Q: What does PBEsol give for a $\mathrm{v_{Pt}}^{0}$ center in PtCu$_4$ in Immm (35-atom supercell)?
A: The mean outward relaxation of the nearest neighbours around the defect is -0.054 Å and the maximum atomic displacement in the host lattice is 0.068 Å.

Task: estimate the r2SCAN result for a $\mathrm{v_{Zr}}^{0}$ center in rock-salt zirconium nitride (54-atom supercell).
Answer: mean outward relaxation of the nearest neighbours around the defect 0.093 Å and maximum atomic displacement in the host lattice 0.093 Å

Q: What does r2SCAN give for a $\mathrm{v_{Se}}^{0}$ center (site 2 of 6) in HgZn$_5$Se$_6$ in Pm (24-atom supercell)?
A: The mean outward relaxation of the nearest neighbours around the defect is -0.205 Å and the maximum atomic displacement in the host lattice is 0.801 Å.

Task: estimate the PBEsol result for a $\mathrm{v_{Sr}}^{0}$ center in strontium orthotitanate (Sr$_2$TiO$_4$) in Immm (biaxially strained by -0.75% in the (100) plane, cell of 35 atoms).
Answer: mean outward relaxation of the nearest neighbours around the defect 0.130 Å and maximum atomic displacement in the host lattice 0.230 Å

Task: estimate the PBE result for a neutral Si-on-Sn antisite (site 1 of 2) in Sn2Si3C5 in Cm (30-atom cell).
Answer: mean outward relaxation of the nearest neighbours around the defect -0.214 Å and maximum atomic displacement in the host lattice 0.228 Å

Q: What does rev-vdW-DF2 give for a $\mathrm{v_{Te}}^{0}$ center (site 1 of 5) in ordered MoS$_{0.75}$Te$_{1.25}$ in Pm (24-atom supercell)?
A: The mean outward relaxation of the nearest neighbours around the defect is -0.054 Å and the maximum atomic displacement in the host lattice is 0.062 Å.

Q: What does PBEsol give for a $\mathrm{Al_{P}}^{0}$ center (next to 4 Ga) in ordered Ga$_{0.75}$Al$_{0.25}$P in Pmm2 (32-atom supercell)?
A: The mean outward relaxation of the nearest neighbours around the defect is 0.103 Å and the maximum atomic displacement in the host lattice is 0.116 Å.

Q: What does LDA give for a $\mathrm{v_{In}}^{0}$ center (next to 1 As and 3 P) in ordered In$_{0.6}$Al$_{0.4}$P$_{0.8}$As$_{0.2}$ in Cm (30-atom supercell)?
A: The mean outward relaxation of the nearest neighbours around the defect is -0.398 Å and the maximum atomic displacement in the host lattice is 0.590 Å.